Relaxed structures from a DFT study of Fe on In's site at the In core of the 30° Shockley partial in InP (F-43m)

They can include metastable forms and reference structures, such as a clean host or a free molecule. Learned potentials proposed many of the starting structures, and made any amorphous part.

The defect in the perfect supercell (FeIn287P288, charge -1, net moment 4 μB), relaxed in r2SCAN:
576
Lattice="21.7031 -20.4618 0 21.7031 20.4618 0 0 0 16.707" pbc="T T T"
P 21.701 -17.907 -0.001
In 24.112 -17.052 -0.001
P 16.88 -14.498 -0.001
P 24.117 -14.494 -0.001
In 19.291 -13.644 -0.001
In 26.529 -13.637 -0.002
P 12.057 -11.085 0
P 19.293 -11.085 0
P 26.533 -11.081 -0.002
In 14.469 -10.232 0
In 21.705 -10.232 0
P 14.469 -7.673 0
P 21.706 -7.673 0
In 9.643 -6.821 0
In 16.881 -6.82 0
In 24.121 -6.822 -0.001
P 9.644 -4.263 0
P 16.88 -4.262 0
P 24.118 -4.264 0
In 4.818 -3.411 0
In 12.056 -3.408 0
In 19.293 -3.409 0
P 4.821 -0.852 0
P 12.056 -0.851 0
P 19.292 -0.852 0
P 26.528 -0.855 0
P 40.989 -0.859 -0.001
In 7.232 0.003 -0.001
In 14.468 0.004 0
In 21.705 0 0
P 36.171 2.549 -0.001
P 7.235 2.56 -0.001
P 14.468 2.561 -0.001
P 21.703 2.558 0
P 28.938 2.554 0
In 9.646 3.419 -0.001
In 16.879 3.418 -0.001
In 24.115 3.409 0
In 31.352 3.403 -0.001
In 38.58 3.403 -0.002
P 9.649 5.974 -0.001
P 24.114 5.967 0
P 31.349 5.964 0
In 19.288 6.826 -0.001
In 26.525 6.819 0
In 33.76 6.817 0
P 26.525 9.378 0
In 21.696 10.232 -0.001
In 28.936 10.229 0
P 28.935 12.788 0
In 24.106 13.64 0
P 24.111 16.198 -0.001
In 21.695 20.457 -0.001
In 34.986 -6.836 2.018
In 20.495 -17.054 2.088
P 20.498 -14.495 2.088
P 27.733 -14.492 2.088
In 15.674 -13.645 2.088
In 22.91 -13.641 2.087
P 15.675 -11.085 2.088
P 22.913 -11.083 2.088
P 30.148 -11.08 2.085
In 10.851 -10.232 2.088
In 18.087 -10.232 2.088
In 25.327 -10.229 2.086
P 10.851 -7.674 2.089
P 18.088 -7.673 2.088
P 25.331 -7.672 2.086
P 32.561 -7.669 2.074
In 13.262 -6.82 2.088
In 20.501 -6.821 2.088
In 27.75 -6.822 2.08
P 6.026 -4.263 2.088
P 13.262 -4.262 2.088
P 20.499 -4.262 2.088
P 27.738 -4.264 2.087
P 34.963 -4.272 2.074
In 8.437 -3.409 2.088
In 15.674 -3.408 2.088
In 22.913 -3.412 2.088
In 30.157 -3.421 2.078
In 37.37 -3.423 2.078
P 1.202 -0.855 2.087
P 8.439 -0.851 2.088
P 15.674 -0.851 2.088
P 22.91 -0.853 2.088
P 30.145 -0.859 2.087
P 37.375 -0.86 2.086
In 3.612 -0.001 2.088
In 10.85 0.004 2.088
In 18.086 0.003 2.088
In 25.324 -0.003 2.087
In 32.562 -0.018 2.08
In 39.783 -0.007 2.086
P 32.556 2.546 2.086
P 3.616 2.557 2.088
P 10.851 2.561 2.087
P 18.085 2.56 2.088
P 25.321 2.556 2.088
P 39.788 2.554 2.088
In 6.028 3.413 2.088
In 13.262 3.42 2.087
In 20.497 3.412 2.088
In 27.734 3.407 2.088
In 34.966 3.402 2.086
P 13.261 5.974 2.084
P 20.496 5.969 2.088
P 27.732 5.966 2.088
P 34.966 5.963 2.088
In 8.443 6.828 2.086
In 15.67 6.838 2.082
In 22.907 6.821 2.088
In 30.144 6.817 2.088
P 15.665 9.392 2.072
P 22.906 9.379 2.088
P 30.143 9.376 2.089
In 10.86 10.241 2.078
In 18.077 10.236 2.086
In 25.317 10.23 2.088
P 18.068 12.791 2.073
P 25.316 12.788 2.088
In 20.477 13.638 2.082
In 27.727 13.64 2.089
P 20.49 16.197 2.084
In 22.899 17.048 2.087
P 21.702 -17.906 4.176
In 24.113 -17.052 4.176
P 16.88 -14.496 4.176
P 24.115 -14.494 4.176
In 19.292 -13.642 4.176
In 26.528 -13.639 4.176
P 12.057 -11.086 4.177
P 19.294 -11.084 4.176
P 26.53 -11.082 4.176
In 14.469 -10.232 4.176
In 21.707 -10.231 4.176
In 28.945 -10.229 4.174
P 14.469 -7.673 4.177
P 21.708 -7.673 4.176
P 28.947 -7.672 4.175
In 9.643 -6.821 4.177
In 16.882 -6.82 4.177
In 24.124 -6.822 4.175
In 31.365 -6.825 4.165
P 9.644 -4.263 4.177
P 16.881 -4.262 4.177
P 24.118 -4.263 4.176
P 31.353 -4.266 4.174
P 38.579 -4.266 4.173
In 4.817 -3.412 4.176
In 12.056 -3.408 4.177
In 19.293 -3.409 4.177
In 26.534 -3.414 4.175
In 33.77 -3.426 4.165
P 4.82 -0.853 4.176
P 12.056 -0.851 4.176
P 19.291 -0.851 4.177
P 26.529 -0.855 4.176
P 33.762 -0.863 4.175
P 40.992 -0.856 4.176
In 7.232 0.001 4.176
In 14.468 0.005 4.176
In 21.705 0 4.177
In 28.943 -0.007 4.175
In 36.172 -0.009 4.174
P 7.234 2.558 4.176
P 14.467 2.561 4.176
P 21.703 2.558 4.177
P 28.939 2.553 4.176
P 36.171 2.553 4.176
In 9.646 3.415 4.176
In 16.878 3.419 4.175
In 24.115 3.409 4.177
In 31.352 3.401 4.175
In 38.582 3.406 4.176
P 9.647 5.971 4.176
P 16.875 5.975 4.173
P 24.114 5.967 4.177
P 31.35 5.962 4.176
In 12.059 6.829 4.175
In 19.288 6.824 4.176
In 26.525 6.819 4.177
In 33.761 6.817 4.176
P 12.058 9.383 4.173
P 19.288 9.38 4.175
P 26.525 9.377 4.177
In 14.471 10.239 4.169
In 21.697 10.232 4.176
In 28.936 10.229 4.177
P 14.459 12.794 4.154
P 21.694 12.79 4.173
P 28.935 12.788 4.177
In 16.872 13.635 4.169
In 24.105 13.64 4.176
P 24.11 16.198 4.176
In 19.284 17.046 4.175
In 21.698 20.459 4.176
In 20.495 -17.054 6.265
P 20.498 -14.495 6.265
P 27.733 -14.493 6.265
In 15.675 -13.643 6.265
In 22.91 -13.641 6.265
P 15.675 -11.084 6.265
P 22.912 -11.083 6.265
P 30.146 -11.082 6.265
In 10.851 -10.233 6.265
In 18.088 -10.231 6.265
In 25.325 -10.23 6.265
P 10.851 -7.674 6.265
P 18.089 -7.673 6.265
P 25.327 -7.673 6.265
P 32.558 -7.673 6.264
In 13.262 -6.82 6.265
In 20.503 -6.821 6.265
In 27.743 -6.823 6.264
In 34.973 -6.826 6.263
P 6.025 -4.264 6.265
P 13.262 -4.262 6.265
P 20.499 -4.262 6.265
P 27.737 -4.264 6.264
P 34.966 -4.267 6.264
In 8.437 -3.41 6.265
In 15.674 -3.408 6.265
In 22.913 -3.412 6.265
In 30.153 -3.418 6.264
In 37.377 -3.419 6.265
P 1.203 -0.854 6.265
P 8.438 -0.852 6.265
P 15.673 -0.85 6.265
P 22.91 -0.854 6.265
P 30.146 -0.857 6.265
P 37.376 -0.857 6.265
In 3.614 -0.001 6.265
In 10.85 0.003 6.265
In 18.085 0.005 6.265
In 25.324 -0.003 6.265
In 32.56 -0.011 6.264
In 39.785 -0.005 6.265
P 3.616 2.557 6.265
P 10.851 2.56 6.265
P 18.083 2.562 6.265
P 25.321 2.556 6.265
P 32.556 2.551 6.265
P 39.788 2.555 6.265
In 6.028 3.412 6.265
In 13.262 3.416 6.265
In 20.496 3.413 6.265
In 27.734 3.406 6.265
In 34.967 3.404 6.265
P 13.262 5.972 6.265
P 20.495 5.969 6.265
P 27.732 5.965 6.265
P 34.966 5.965 6.265
In 8.443 6.825 6.265
In 15.673 6.829 6.265
In 22.906 6.822 6.265
In 30.144 6.816 6.265
P 15.67 9.385 6.265
P 22.906 9.379 6.265
P 30.143 9.375 6.265
In 10.858 10.233 6.265
In 18.081 10.233 6.265
In 25.316 10.231 6.265
P 18.077 12.79 6.265
P 25.314 12.789 6.265
In 20.488 13.639 6.265
In 27.726 13.64 6.265
P 20.493 16.198 6.265
In 22.902 17.049 6.265
P 21.702 -17.906 8.354
In 24.113 -17.052 8.354
P 16.88 -14.496 8.354
P 24.115 -14.494 8.354
In 19.292 -13.643 8.354
In 26.528 -13.639 8.354
P 12.057 -11.086 8.354
P 19.293 -11.084 8.354
P 26.53 -11.083 8.354
In 14.469 -10.232 8.353
In 21.706 -10.231 8.354
In 28.945 -10.229 8.356
P 14.469 -7.673 8.353
P 21.708 -7.673 8.354
P 28.946 -7.672 8.354
In 9.643 -6.821 8.353
In 16.881 -6.82 8.353
In 24.124 -6.822 8.355
In 31.365 -6.825 8.364
P 9.644 -4.263 8.354
P 16.88 -4.262 8.353
P 24.118 -4.264 8.354
P 31.353 -4.266 8.354
P 38.578 -4.266 8.357
In 4.817 -3.411 8.354
In 12.056 -3.408 8.353
In 19.293 -3.409 8.353
In 26.534 -3.414 8.354
In 33.77 -3.425 8.364
P 4.82 -0.853 8.354
P 12.056 -0.851 8.354
P 19.291 -0.851 8.353
P 26.529 -0.855 8.353
P 33.761 -0.862 8.354
P 40.992 -0.856 8.354
In 7.232 0.001 8.354
In 14.468 0.005 8.354
In 21.705 0 8.353
In 28.943 -0.007 8.355
In 36.171 -0.009 8.356
P 7.234 2.558 8.354
P 14.467 2.562 8.354
P 21.703 2.558 8.353
P 28.939 2.553 8.354
P 36.171 2.553 8.354
In 9.646 3.415 8.354
In 16.878 3.419 8.355
In 24.115 3.409 8.353
In 31.352 3.402 8.355
In 38.582 3.406 8.354
P 9.647 5.971 8.354
P 16.875 5.975 8.357
P 24.114 5.967 8.353
P 31.35 5.962 8.354
In 12.059 6.829 8.355
In 19.288 6.825 8.354
In 26.525 6.819 8.353
In 33.761 6.817 8.354
P 12.058 9.383 8.357
P 19.288 9.38 8.355
P 26.524 9.378 8.353
In 14.471 10.24 8.361
In 21.697 10.232 8.354
In 28.936 10.229 8.353
P 14.458 12.795 8.374
P 21.693 12.79 8.357
P 28.935 12.788 8.353
In 16.871 13.635 8.361
In 24.104 13.64 8.355
P 24.11 16.198 8.355
In 19.283 17.046 8.355
In 21.698 20.459 8.354
In 20.495 -17.054 10.442
P 20.498 -14.495 10.442
P 27.733 -14.492 10.442
In 15.674 -13.645 10.442
In 22.91 -13.641 10.442
P 15.675 -11.085 10.442
P 22.912 -11.083 10.442
P 30.148 -11.08 10.444
In 10.851 -10.232 10.442
In 18.087 -10.232 10.442
In 25.327 -10.23 10.444
P 10.851 -7.673 10.442
P 18.087 -7.673 10.442
P 25.33 -7.672 10.444
In 13.262 -6.82 10.442
In 20.5 -6.821 10.442
In 27.749 -6.823 10.45
P 6.026 -4.263 10.442
P 13.262 -4.262 10.442
P 20.499 -4.263 10.441
P 27.738 -4.264 10.442
In 8.437 -3.409 10.442
In 15.674 -3.408 10.442
In 22.913 -3.412 10.442
P 1.202 -0.855 10.443
P 8.439 -0.851 10.442
P 15.674 -0.851 10.442
P 22.91 -0.853 10.441
P 30.145 -0.859 10.442
P 37.374 -0.86 10.444
In 3.612 -0.001 10.442
In 10.85 0.005 10.442
In 18.086 0.003 10.441
In 25.324 -0.003 10.442
In 32.562 -0.017 10.45
In 39.782 -0.007 10.444
P 32.556 2.547 10.444
P 3.616 2.557 10.442
P 10.851 2.561 10.443
P 18.085 2.56 10.442
P 25.321 2.556 10.441
P 39.788 2.554 10.442
In 6.028 3.413 10.442
In 13.262 3.42 10.443
In 20.497 3.412 10.442
In 27.734 3.407 10.442
In 34.966 3.403 10.444
P 13.262 5.975 10.445
P 20.496 5.969 10.442
P 27.732 5.966 10.441
P 34.966 5.964 10.442
In 8.443 6.828 10.444
In 15.67 6.839 10.448
In 22.907 6.821 10.442
In 30.144 6.817 10.441
P 22.906 9.379 10.442
P 30.143 9.377 10.442
In 18.076 10.237 10.443
In 25.317 10.23 10.442
P 25.316 12.788 10.442
In 20.477 13.638 10.448
In 27.727 13.64 10.442
P 20.49 16.197 10.445
In 22.899 17.048 10.443
P 32.562 -7.668 10.453
In 34.988 -6.838 10.511
P 34.962 -4.273 10.453
In 30.157 -3.421 10.451
In 37.369 -3.423 10.452
P 15.665 9.392 10.457
In 10.86 10.242 10.452
P 18.068 12.791 10.457
P 21.702 -17.907 12.531
In 24.113 -17.052 12.531
P 16.88 -14.498 12.531
P 24.117 -14.494 12.531
In 19.291 -13.644 12.531
In 26.529 -13.637 12.531
P 12.057 -11.085 12.53
P 19.292 -11.085 12.53
P 26.533 -11.081 12.531
In 14.469 -10.232 12.53
In 21.705 -10.232 12.53
In 28.948 -10.222 12.536
P 14.469 -7.673 12.53
P 21.706 -7.673 12.53
P 28.96 -7.667 12.535
In 9.643 -6.821 12.53
In 16.881 -6.82 12.53
In 24.121 -6.822 12.53
P 9.644 -4.263 12.53
P 16.88 -4.262 12.53
P 24.117 -4.264 12.53
P 31.359 -4.271 12.531
P 38.572 -4.275 12.537
In 4.818 -3.411 12.53
In 12.056 -3.408 12.53
In 19.293 -3.409 12.53
In 26.534 -3.415 12.532
P 4.821 -0.852 12.53
P 12.056 -0.851 12.53
P 19.292 -0.852 12.53
P 26.528 -0.855 12.53
P 33.761 -0.877 12.535
P 40.989 -0.859 12.531
In 7.232 0.003 12.53
In 14.468 0.005 12.53
In 21.705 0 12.53
In 28.943 -0.007 12.532
In 36.166 -0.014 12.536
P 36.171 2.549 12.531
P 7.235 2.56 12.53
P 14.468 2.561 12.531
P 21.703 2.558 12.53
P 28.938 2.554 12.53
In 9.646 3.419 12.531
In 16.879 3.418 12.53
In 24.115 3.409 12.53
In 31.351 3.404 12.53
In 38.58 3.403 12.531
P 9.649 5.974 12.531
P 16.878 5.973 12.532
P 24.114 5.967 12.53
P 31.349 5.964 12.53
In 12.059 6.843 12.534
In 19.288 6.826 12.53
In 26.525 6.819 12.53
In 33.76 6.817 12.53
P 12.064 9.392 12.537
P 19.287 9.381 12.531
P 26.525 9.378 12.53
In 21.695 10.232 12.531
In 28.936 10.23 12.53
In 14.464 10.303 12.542
P 21.697 12.789 12.532
P 28.935 12.788 12.53
In 16.809 13.621 12.542
In 24.106 13.64 12.53
P 24.111 16.198 12.531
In 19.271 17.041 12.534
In 21.695 20.457 12.531
In 31.395 -6.836 12.581
In 33.789 -3.45 12.581
P 14.39 12.843 12.676
In 20.49 -17.06 14.618
P 20.496 -14.499 14.618
P 27.741 -14.485 14.618
In 15.674 -13.644 14.619
In 22.908 -13.643 14.618
P 15.675 -11.085 14.619
P 22.91 -11.085 14.618
P 30.17 -11.061 14.618
In 10.851 -10.232 14.619
In 18.087 -10.232 14.618
In 25.324 -10.231 14.618
In 32.581 -10.154 14.618
P 10.851 -7.673 14.619
P 18.087 -7.673 14.618
P 25.326 -7.673 14.618
P 32.714 -7.606 14.617
In 13.262 -6.82 14.619
In 20.5 -6.821 14.618
In 27.744 -6.825 14.618
Fe 34.964 -6.821 14.618
P 34.954 -4.437 14.617
P 6.026 -4.263 14.619
P 13.262 -4.262 14.619
P 20.498 -4.263 14.618
P 27.738 -4.265 14.618
In 37.312 -3.463 14.618
In 8.437 -3.409 14.619
In 15.674 -3.408 14.618
In 22.913 -3.412 14.618
In 30.159 -3.422 14.618
P 1.204 -0.854 14.619
P 8.439 -0.851 14.619
P 15.674 -0.851 14.618
P 22.91 -0.854 14.618
P 30.146 -0.859 14.618
P 37.364 -0.887 14.618
In 3.614 0.002 14.618
In 10.85 0.004 14.618
In 18.086 0.003 14.618
In 25.324 -0.003 14.618
In 32.562 -0.011 14.618
In 39.77 -0.021 14.618
P 39.783 2.544 14.618
P 3.619 2.56 14.618
P 10.852 2.561 14.618
P 18.085 2.56 14.618
P 25.321 2.556 14.618
P 32.555 2.551 14.618
In 6.031 3.419 14.618
In 13.263 3.42 14.618
In 20.497 3.413 14.618
In 27.734 3.407 14.618
In 34.966 3.404 14.618
P 13.263 5.973 14.618
P 20.496 5.969 14.618
P 27.732 5.966 14.618
P 34.966 5.965 14.619
In 8.452 6.844 14.618
In 15.671 6.84 14.618
In 22.907 6.821 14.618
In 30.144 6.817 14.618
P 15.665 9.388 14.618
P 22.906 9.379 14.619
P 30.143 9.377 14.619
In 18.072 10.24 14.618
In 25.316 10.23 14.619
P 18.072 12.793 14.618
P 25.317 12.788 14.619
In 20.476 13.638 14.618
In 27.727 13.64 14.619
P 20.492 16.197 14.618
In 22.899 17.049 14.619
P 14.39 12.843 16.561
In 28.948 -10.222 16.7
P 28.959 -7.667 16.701
In 31.394 -6.836 16.652
P 31.358 -4.271 16.705
P 38.572 -4.276 16.699
In 26.534 -3.415 16.705
In 33.788 -3.45 16.653
P 33.761 -0.877 16.701
In 28.943 -0.007 16.705
In 36.166 -0.015 16.701
P 16.877 5.973 16.704
In 12.059 6.843 16.703
P 12.065 9.392 16.699
P 19.287 9.381 16.705
In 14.465 10.302 16.694
P 21.697 12.789 16.705
In 16.811 13.62 16.694
In 19.271 17.041 16.703
